First-principles data

Bi4GeTe7 [P-3m1] / HSE06 + SOC / undoped conductivity over relaxation time (a, 300 K) 0.77 ×10¹⁸ per Ω m s / undoped conductivity over relaxation time (a, 600 K) 2.5 ×10¹⁸ per Ω m s / undoped conductivity over relaxation time (a, 900 K) 5.2 ×10¹⁸ per Ω m s
Cu2Ga2Te3S [C2], electrons as charge carriers / HSE06 + SOC / Seebeck coefficient at 300 K (doping 1e+18 per cm³) -266 μV/K / Seebeck coefficient at 300 K (doping 1e+19 per cm³) -137 μV/K / Seebeck coefficient at 300 K (doping 1e+20 per cm³) -71 μV/K